Computed values

Compound	System	Functional	Remark	Migration barrier over 10 Å from the lowest-energy site [eV]
interstitial Ca in amorphous SiOCN containing 11% H	q = 0 e, averaged over the simulation cells	HSE06 on r²SCAN geometries	not checked against measurements; the glass is a bond-switching model	2.12
interstitial Au in amorphous Si₃N₄	q = +1 e, averaged over the simulation cells	HSE06 on r²SCAN geometries	not checked against measurements; a learned potential made the glass; the guest binds to a flaw of the glass in some cells; a lower path may be missing	3.81
an extra Ir atom in amorphous La2Hf2O7	charge +1, mean over cells	DD-PBE0 on r²SCAN geometries	not checked against measurements; a learned potential made the glass; a lower path may be missing	2.76
excess Ir atom dissolved in methylated organosilicate (SiCOH), one –CH3 per Si	q = 0 e, averaged over the simulation cells	HSE06 on r²SCAN geometries	not checked against measurements; the glass is a bond-switching model; a saddle is unconfirmed	2.36
interstitial La in amorphous Zn₂SiO₄	q = +3 e, averaged over the simulation cells	PBEsol on r²SCAN geometries	not checked against measurements; a learned potential made the glass; a lower path may be missing	3.39
interstitial Rh in amorphous Ga₂O₃	q = +2 e, averaged over the simulation cells	DD-PBE0 on r²SCAN geometries	not checked against measurements; a learned potential made the glass; may be too low, as a lower state was found	3.41
an extra Co atom in amorphous SiO2 of low density	charge 0, mean over cells	DD-PBE0 on r²SCAN geometries	not checked against measurements; the glass is a bond-switching model; an electronic state is unsure	0.73
interstitial W solute atom in organically modified silicate glass (SiCOH) with two methyl groups to every three Si	q = 0 e, averaged over the simulation cells	PBEsol on r²SCAN geometries	not checked against measurements; the glass is a bond-switching model; an electronic state is unsure; a saddle is unconfirmed; a lower path may be missing; charge or spin leaves the guest in some cells	5.41
interstitial Co in amorphous Y₂Si₂O₇	q = 0 e, averaged over the simulation cells	DD-PBE0 on r²SCAN geometries	not checked against measurements; a learned potential made the glass	1.53
one Sc atom dissolved in the fluorosilicate dielectric (SiOF) with 7% F	q = +1 e, averaged over the simulation cells	r2SCAN meta-GGA	not checked against measurements; the glass is a bond-switching model; a lower path may be missing; an electronic state is unsure	2.73
an extra Zn atom in amorphous Y2O3	charge +2, mean over cells	HSE06 on r²SCAN geometries	not checked against measurements; a learned potential made the glass; a lower path may be missing; the glass settles at the lowest site, which raises the barrier	3.49
interstitial Rh in amorphous Nb₂O₅	q = 0 e, averaged over the simulation cells	PBEsol on r²SCAN geometries	not checked against measurements; a learned potential made the glass	1.17
an extra Fe atom in amorphous Al2O3	charge +2, mean over cells	HSE06 on r²SCAN geometries	not checked against measurements; a learned potential made the glass; the glass settles at the lowest site, which raises the barrier	2.83
an extra Co atom in amorphous Ge2As3Se5	charge +1, mean over cells	r²SCAN+rVV10 on r²SCAN geometries	not checked against measurements; a learned potential made the glass; the guest binds to a flaw of the glass in some cells	1.17
interstitial Ir in amorphous ZrSiO₄	q = +1 e, averaged over the simulation cells	r2SCAN meta-GGA	not checked against measurements; a learned potential made the glass	2.44
single Co interstitial in H-free a-SiOC containing 9% C	q = +1 e, averaged over the simulation cells	PBEsol on r²SCAN geometries	not checked against measurements; the glass is a bond-switching model	1.14